First-principles data

Y substituting for Co at the sevenfold-coordinated CoSi2(001)/Si(001) interface, at a coverage of 0.84 × 10¹⁴ atoms cm⁻²
functional: DFT-r2SCAN
remark: another sort of site lies lower; the contact is strongly strained; an idealized interface; this method failed its lab check
impurity segregation energy (interface minus bulk CoSi2): -4.72 eV

ZnSe0.5625S0.4375/MgSe0.5S0.5 heterojunction, (110) orientation, at the in-plane lattice constant of MgS0.875Se0.125
functional: HSE06 with spin–orbit coupling
conduction band discontinuity ΔEc (positive if higher in the second layer): 0.645 eV
valence band discontinuity ΔEv (positive if higher in the first layer): 0.881 eV
theoretical energy gap of the first layer: 2.349 eV
theoretical energy gap of the second layer: 3.875 eV

TiIr3/4H-SiC(0001) interface
functional: r2SCAN with HSE06 band edges
remark: this method failed its lab check
electron injection barrier: 1.50 eV
hole injection barrier: 1.63 eV

InP0.5625As0.4375/InP0.8125As0.1875 heterojunction, (001) orientation, at the in-plane lattice constant of InP
functional: HSE06 with spin–orbit coupling
conduction band discontinuity ΔEc (positive if higher in the second layer): 0.113 eV
valence band discontinuity ΔEv (positive if higher in the first layer): 0.157 eV
theoretical energy gap of the first layer: 0.896 eV
theoretical energy gap of the second layer: 1.166 eV

Pm-3m NdHg(100)/I4/mmm Ba2ZnN2(001) junction
functional: r2SCAN+rVV10
remark: this method failed a lab check: work of separation
W_sep: 1.56 J m⁻²

Fm-3m Pd(100) on Pm-3m LaMg(100)
functional: r2SCAN+rVV10
W_sep: 4.16 J m⁻²
minimum interfacial distance: 2.77 Å
interfacial contact potential: 2.64 eV

Sb substituting for Ge at the NiGe(010)/Ge(001) interface, at a coverage of 1.55 × 10¹⁴ atoms cm⁻²
functional: DFT-HSE06
remark: a coarse k-mesh; a lone dopant may differ; an idealized interface; the same calculation in r2SCAN failed its lab check
change in n-type Schottky barrier height (doped − undoped): -0.17 eV

Fm-3m ScN(100)/P42/nmc HfO2(001) interface
functional: r2SCAN+rVV10 with HSE06 band edges
valence band discontinuity ΔEv (positive if higher in the film): 3.00 eV
conduction band discontinuity ΔEc (positive if higher in the film): -2.38 eV

Na_i at the SiO2/Si(111) interface (abrupt interface model), at a coverage of 1.95 × 10¹⁴ atoms cm⁻²
functional: DFT-r2SCAN
remark: energies inside the insulator are largely the cost of charging the slab; a lone dopant may differ; an idealized interface; this method failed its lab check
energy of an interstitial in bulk Si relative to the main interface site: 2.42 eV
relative energy of the impurity substituting for O at the interface, referenced to the main interface site: 0.00 eV
E_rel of the interface interstitial vs. the main interface site: 0.00 eV
ΔE (interstitial in SiO2 interior minus main interface site): 1.06 eV

TiSe/Si(100) interface
functional: r2SCAN with HSE06 band edges
remark: this method failed its lab check
electron injection barrier: 0.58 eV
hole injection barrier: 0.54 eV

P63mc BeO(10-10)/Fm-3m TiN(100) junction
functional: r2SCAN+rVV10
remark: an idealized interface; this method failed its lab check
clamped-ion interfacial 1/C: 2.0 m²/F
EOT increase with ions held fixed: 0.7 Å

Fm-3m TaN(100) on P-3m1 Sb2Te(0001)
functional: r2SCAN+rVV10
W_sep: 1.05 J m⁻²
minimum interfacial distance: 2.85 Å
interfacial contact potential: -1.15 eV